Calculated properties

According to LAK on r²SCAN geometries, a Ga atom (bonded to 4 O; 3.07 Å from the defect) at an O vacancy holding one H (charge -1; as H on metal; the missing O was bonded to 1 In, 1 Ga and 1 Zn; nearest metals In at 1.6 Å, Zn at 1.9 Å, Ga at 2.1 Å, Ga at 3.1 Å and Ga at 3.3 Å) in amorphous In-Ga-Zn-O (In:Ga:Zn = 1:2:1) (remark: such values missed their lab check; a learned potential made the glass; it may ionize in a larger cell; metals trap two of the electrons, and in HSE06 such forms are almost never as stable as charge +1; includes a lasting rearrangement of the glass; the sign means little, as η is near 1) has a quadrupole coupling C_Q of ⁷¹Ga of -19.9 MHz.